HISS predicts that ZrPd9Sb2 in P4/mmm has a DOS near E_F (about ±0.4 eV) of 0.334 states/eV per atom.
r2SCAN predicts that Zr_Ti (13-fold site) in tetragonal Ti4Rh3Co in P4/mmm, tetragonal (site fraction 1/16) has a DOS near E_F (about ±0.4 eV) of 0.951 states/eV per atom, a spin polarisation near the Fermi level of 12.15 % and a highest spin magnetic moment among all atomic sites of 1.454 μ_B.